Calculated properties

When cubic CoNbSn (F-43m) is calculated with DFT-r2SCAN, the highest linear electro-optical (Pockels) coefficient is 2.28 pm/V, the largest EO figure of merit n³r is 234 pm/V, the maximum n³r/ε with ε along the applied field is 6.85 pm/V and the refr. index is 4.682.
We ran r²SCAN+U on trigonal CrCu2O4Sc (P-3m1) and found that its maximum phonon frequency is 759 cm^-1, its mean phonon frequency is 355 cm^-1, its Debye temperature Θ_D based on the mean phonon frequency ⟨ω⟩ is 682 K, its maximum phonon gap is 39 cm^-1, its zero-point energy is 66.1 meV/atom and its c_V(298 K) is 0.529 J g⁻¹ K⁻¹.
We ran DFT-r2SCAN on monoclinic Al2P4Sr3 (C2/c) and found that its one-dimensional rms displacement of Sr atoms at 298 K is 0.105 Å, its one-dimensional rms displacement of Al atoms at 298 K is 0.086 Å and its one-dimensional rms displacement of P atoms at 298 K is 0.090 Å.
We ran r²SCAN+rVV10 on tetragonal Cu4Te4Zr (I-42m) (at a temperature of 600 K) and found that its cubic-to-harmonic force ratio in percent at classical thermal displacements is 27, its percentage share of four-phonon interactions in the scattering of heat-conducting phonons is 17 and its percentage of lattice thermal conductivity from wave-like tunnelling is 8.
We ran DFT-r2SCAN on orthorhombic H5Na3Ni (Cmcm) and found that its F_vib(50 K) is 111 meV/atom, its F_vib(100 K) is 109 meV/atom, its F_vib(200 K) is 99 meV/atom, its F_vib(298 K) is 83 meV/atom, its F_vib(600 K) is 2 meV/atom and its F_vib(1000 K) is -152 meV/atom.
We ran HSE06 + SOC on n-type carriers in trigonal cesium hexafluoroplatinate(IV) (P-3m1) (remark: The electrons are so heavy that they may hop rather than move in bands, which the calculation assumes) and found that its thermopower at 900 K for a doping level of 1e+18 cm⁻³ is -827 μV K⁻¹, its thermopower at 900 K for a doping level of 1e+19 cm⁻³ is -628 μV K⁻¹, its thermopower at 900 K for a doping level of 1e+20 cm⁻³ is -430 μV K⁻¹ and its thermopower at 900 K for a doping level of 1e+21 cm⁻³ is -230 μV K⁻¹.
We ran DFT-r2SCAN on Heusler Ru2SnZr (at a temperature of 600 K) and found that its 50% thermal conductivity accumulation frequency at 100 nm grain size is 136 cm^-1 and its 90% thermal conductivity accumulation frequency at 100 nm grain size is 197 cm^-1.
When Mn3Ga2O8 (C2/m) (at 600 K) is calculated with r²SCAN+U, the median group velocity of heat-carrying phonons along the direction of highest thermal conductivity is 3.0 km/s and the median relaxation time of heat-carrying phonons along the highest-κ direction is 5.0 ps.
When monoclinic H2I2O3Pb3 (C2/m) is calculated with DFT-r2SCAN, the one-dimensional rms displacement of Pb atoms at 0 K is 0.041 Å, the one-dimensional rms displacement of O atoms at 0 K is 0.069 Å, the one-dimensional rms displacement of H atoms at 0 K is 0.165 Å and the one-dimensional rms displacement of I atoms at 0 K is 0.054 Å.
When n-type carriers in rhombohedral bismuth telluride (R3m) is calculated with HSE06 + SOC, the thermopower at 600 K for a doping level of 1e+18 cm⁻³ is -120 μV K⁻¹, the thermopower at 600 K for a doping level of 1e+19 cm⁻³ is -210 μV K⁻¹ and the thermopower at 600 K for a doping level of 1e+20 cm⁻³ is -103 μV K⁻¹.
When monoclinic CuLa3O6 (P2/m) is calculated with DFT-r2SCAN, the electron Fröhlich coupling constant is 4.02, the electron polaron stabilization energy is 226 meV, the Fröhlich electron-phonon coupling parameter for holes is 3.71, the h⁺ polaron binding energy is 209 meV, the polaronic hole mass is 6.3 m0 and the average LO phonon energy is 54 meV.
When barylite-2O BaBe2O7Si2 is calculated with DFT-r2SCAN, the one-dimensional rms displacement of Ba atoms at 298 K is 0.094 Å, the one-dimensional rms displacement of Be atoms at 298 K is 0.074 Å, the one-dimensional rms displacement of Si atoms at 298 K is 0.061 Å and the one-dimensional rms displacement of O atoms at 298 K is 0.080 Å.
When vacancy-ordered double perovskite rubidium hexaiodoplatinate is calculated with r²SCAN and r²SCAN+rVV10 (remark: has imaginary modes), the static dielectric constant is 9.
We ran DFT-r2SCAN on orthorhombic BiMgSbSr2 (Cmc21) (remark: signs depend on the cell's orientation) and found that its second-order nonlinear coefficient d33 is -13.8 pm/V, its second-order nonlinear coefficient d31 is 10.1 pm/V and its second-order nonlinear coefficient d32 is -9.40 pm/V.
When rhombohedral La2O6SrZr (R3) (at a temperature of 300 K) is calculated with DFT-r2SCAN, the κ_L ∥ a (within one 100 nm grain) is 3.0 W m-1 K-1, the b-axis lattice thermal conductivity of a single 100 nm grain is 3.0 W m-1 K-1 and the lattice thermal conductivity κ_L of an individual 100 nm crystallite along the c axis is 2.2 W m-1 K-1.
When ZnMn3O7 (R-3) (at 600 K) is calculated with r²SCAN+U, the median free path of the heat carriers is 67 nm, the median speed of heat-carrying phonons is 4.0 km/s and the median phonon scattering time for heat-carrying modes is 13 ps.